| crystal | space group | functional | remark | result |
|---|---|---|---|---|
| In4Ga2ScAlO12 | P1 | MACE-MPA-0 (machine-learned potential) | - | shear modulus (Hill average) 26.96 GPa; Young's modulus (Hill average) 71.89 GPa; highest zone-centre vibration of the computed cell 697.4 cm⁻¹; energy of mixing from In2GaAlO6 and In2GaScO6 in the P1 structure 5.502 meV/atom; Poisson's ratio (Hill average) 0.333; longitudinal speed of sound in a polycrystal 4.361 km/s |
| gallium fluoride (GaF₃) | R3̄m, No. 166 | DFT-PBEsol | - | shear modulus (Hill average) 57.97 GPa; Young's modulus (Hill average) 149.7 GPa; elastic constant C11 282.9 GPa; elastic constant C12 37.87 GPa; elastic constant C44 33.28 GPa; elastic Debye temperature 538.0 K |
| zirconium palladium aluminum antimonide (Zr₂Pd₂AlSb) | I4̄2d, No. 122 | DFT-r2SCAN | - | shear modulus (Hill average) 59.86 GPa; Young's modulus (Hill average) 155.4 GPa; elastic constant C11 195.8 GPa; elastic constant C12 96.08 GPa; elastic constant C13 94.37 GPa |
| niobium vanadium nitride (NbVN₂) | Imm2, No. 44 | MACE-MPA-0 (machine-learned potential) | - | shear modulus (Hill average) 124.3 GPa; Young's modulus (Hill average) 330.9 GPa; Poisson's ratio (Hill average) 0.331; longitudinal speed of sound in a polycrystal 8.299 km/s; transverse speed of sound in a polycrystal 4.169 km/s; elastic Debye temperature 646.6 K |
| potassium scandium ruthenium oxide (KScRu₂O₆) | Imm2, No. 44 | DFT-PBEsol | doubtful | shear modulus (Hill average) 65.81 GPa; Young's modulus (Hill average) 177.4 GPa; Poisson's ratio (Hill average) 0.348; longitudinal speed of sound in a polycrystal 7.027 km/s; transverse speed of sound in a polycrystal 3.395 km/s; elastic Debye temperature 509.1 K |
| ordered In₀.₇₅Ga₀.₂₅Te₀.₂₅Se₀.₂₅S₀.₅ | Pm, No. 6 | DFT-r2SCAN | doubtful: it relaxed to a cell whose proportions differ from the given one's by over 8% | shear modulus (Hill average) 13.27 GPa; Young's modulus (Hill average) 32.43 GPa; Poisson's ratio (Hill average) 0.222; longitudinal speed of sound in a polycrystal 2.703 km/s; transverse speed of sound in a polycrystal 1.616 km/s; elastic Debye temperature 175.4 K |
| calcium lanthanum arsenide (CaLa₂As₂) | P4/mbm, No. 127 | PET-OMat-S (machine-learned potential) | - | shear modulus (Hill average) 34.27 GPa; Young's modulus (Hill average) 84.49 GPa; elastic constant C11 96.36 GPa; elastic constant C12 29.45 GPa; elastic constant C13 30.44 GPa; elastic constant C33 100.7 GPa |
| Au4Cu2Li2Zn | C2/m | PET-OMAD-S (machine-learned potential) | - | shear modulus (Hill average) 34.27 GPa; Young's modulus (Hill average) 93.20 GPa; highest zone-centre vibration of the computed cell 387.9 cm⁻¹; energy of mixing from Au4Cu2Zn3 and Au4Cu2Li3 in the C2/m structure -14.39 meV/atom; Poisson's ratio (Hill average) 0.360; longitudinal speed of sound in a polycrystal 3.508 km/s |
| Co-Pd-Pt-Ni compound Co₃PdPtNi₃ | Fmmm, No. 69 | PET-OMat-S (machine-learned potential) | - | shear modulus (Hill average) 91.87 GPa; Young's modulus (Hill average) 234.9 GPa; highest zone-centre vibration of the computed cell 261.6 cm⁻¹; energy of mixing from Co3Pt2Ni3 and Co3Pd2Ni3 in the Pmmm structure -2.919 meV/atom; Poisson's ratio (Hill average) 0.279; longitudinal speed of sound in a polycrystal 5.168 km/s |
| Sc₅CuSe₅S₃ | Cm, No. 8 | PET-MAD-S 1.6 (machine-learned potential) | - | shear modulus (Hill average) 23.28 GPa; Young's modulus (Hill average) 62.57 GPa; highest zone-centre vibration of the computed cell 345.5 cm⁻¹; energy of mixing from Sc5CuS8 and Sc5CuSe8 in the F-43m structure -1.516 meV/atom; Poisson's ratio (Hill average) 0.344; longitudinal speed of sound in a polycrystal 4.938 km/s |
| scandium copper silver oxide (Sc₄CuAg₃O₈) | Imm2, No. 44 | SevenNet-0 (machine-learned potential) | - | shear modulus (Hill average) 36.33 GPa; Young's modulus (Hill average) 99.44 GPa; highest zone-centre vibration of the computed cell 658.3 cm⁻¹; energy of mixing from ScCuO2 and ScAgO2 in the P63/mmc structure 7.302 meV/atom; Poisson's ratio (Hill average) 0.368; longitudinal speed of sound in a polycrystal 5.806 km/s |
| Fe-Co-Ni compound FeCo₂Ni₂ | I4mm, No. 107 | EAM (force field) | - | shear modulus (Hill average) 63.44 GPa; Young's modulus (Hill average) 168.6 GPa; elastic constant C11 281.5 GPa; elastic constant C12 65.87 GPa; elastic constant C13 146.2 GPa; elastic constant C33 197.1 GPa |